[DFT-HSE06] θ-aluminum(III) oxide in C2/m, vacancy–vacancy defect pair (V_O–V_O), charge -1, spin 1/2, on the O site with 3 Al at a mean 1.83 Å and the O site with 3 Al at a mean 1.79 Å, about C1 symmetry, nucleus: O with 4 Al at 1.84 to 2.00 Å, 4.42 Å from the atom with the most spin: ¹⁷O Fermi contact term = -42.8 MHz, A_dip(¹⁷O) (A∥ = A_iso + 2A_dip) = -3.35 MHz, electric quadrupole interaction constant eQV_zz/h of O-17 = -0.55 MHz, η_Q = 0.19, Voronoi atomic spin population ρ = 0.028 electrons, N_s↑ − N_s↓ in the atom's PAW sphere = 0.005 electrons
[DD-PBE0 on HSE06 geometries] alpha-quartz silicon(IV) oxide, zirconium–zirconium defect pair (Zr_Si–Zr_Si), charge -1, spin 1/2, about C1 symmetry, nucleus: O with 1 Si at 1.58 Å and 1 Zr at 1.97 Å, 3.69 Å from the atom with the most spin (remark: a lower, rearranged state exists): ¹⁷O Fermi contact term = -19.7 MHz, A_dip(¹⁷O) (A∥ = A_iso + 2A_dip) = -3.36 MHz, electric quadrupole interaction constant eQV_zz/h of O-17 = -3.03 MHz, Voronoi atomic spin population ρ = 0.065 electrons
[PBEsol on HSE06 geometries] HfZrO4 in Pc, W on Hf's site next to interstitial H, polar orthorhombic phase, Hf and Zr in alternate (001) planes, charge +1, spin 1, about C1 symmetry, nucleus: O with 1 W at 2.07 Å, 2 Zr at 2.15 to 2.28 Å and 1 Hf at 2.23 Å, 2.07 Å from the atom with the most spin: ¹⁷O Fermi contact term = 1.68 MHz, A_dip(¹⁷O) (A∥ = A_iso + 2A_dip) = 2.16 MHz, Voronoi atomic spin population ρ = 0.075 electrons
[DD-PBE0 on HSE06 geometries] monoclinic ZrO2 in P21/c, Mg on Zr's site next to Nb on Zr's site, charge -2, spin 1/2, about C1 symmetry, nucleus: O with 3 Zr at 2.13 to 2.27 Å and 1 Nb at 2.19 Å, 2.19 Å from the atom with the most spin: ¹⁷O Fermi contact term = 0.77 MHz, A_dip(¹⁷O) (A∥ = A_iso + 2A_dip) = -3.04 MHz, Voronoi atomic spin population ρ = 0.029 electrons
[r2SCAN on HSE06 geometries] β-Ga2O3 in C2/m, Fe on Ga's site next to interstitial Li, charge +1, spin 5/2, on the Ga site with 6 O at a mean 2.00 Å, about C1 symmetry, nucleus: O with 3 Ga at 1.86 to 2.11 Å and 1 Fe at 2.05 Å, 2.05 Å from the atom with the most spin (remark: in a test radical the isotropic part was over 25% off the all-electron value): ¹⁷O Fermi contact term = -11.6 MHz, A_dip(¹⁷O) (A∥ = A_iso + 2A_dip) = -3.03 MHz
[DFT-HSE06] monoclinic hafnium(IV) oxide, selenium-on-oxygen substitution, charge +1, spin 1/2, on the O site with 3 Hf at a mean 2.08 Å, about C1 symmetry, nucleus: O with 3 Hf at 2.08 to 2.16 Å, 3.02 Å from the atom with the most spin (remark: this charge is never the stable one): ¹⁷O Fermi contact term = -7.63 MHz, A_dip(¹⁷O) (A∥ = A_iso + 2A_dip) = -3.96 MHz, electric quadrupole interaction constant eQV_zz/h of O-17 = 1.87 MHz, η_Q = 0.31, Voronoi atomic spin population ρ = 0.027 electrons, N_s↑ − N_s↓ in the atom's PAW sphere = 0.001 electrons
[DD-PBE0 on HSE06 geometries] zirconium(IV) silicate (ZrSiO4) in I41/amd, lanthanum-on-zirconium substitution, charge +1, spin 1, about C1 symmetry, nucleus: O with 1 Si at 1.66 Å and 2 Zr at 2.23 to 2.29 Å, 5.67 Å from the atom with the most spin (remark: the defect's images may have set the spin's place): ¹⁷O Fermi contact term = -22.7 MHz, A_dip(¹⁷O) (A∥ = A_iso + 2A_dip) = -28.8 MHz, Voronoi atomic spin population ρ = 0.351 electrons
[DFT-HSE06] wurtzite zinc monoxide in P63mc, iridium-on-zinc substitution, charge +2, spin 1/2, about Cs symmetry, nucleus: O with 1 Ir at 1.94 Å and 3 Zn at 2.01 to 2.10 Å, 1.94 Å from the atom with the most spin, mean of 2 alike (remark: sensitive to the k-mesh): ¹⁷O Fermi contact term = -27.1 MHz, A_dip(¹⁷O) (A∥ = A_iso + 2A_dip) = -20.1 MHz, electric quadrupole interaction constant eQV_zz/h of O-17 = -6.55 MHz, η_Q = 0.65, Voronoi atomic spin population ρ = 0.108 electrons, N_s↑ − N_s↓ in the atom's PAW sphere = 0.004 electrons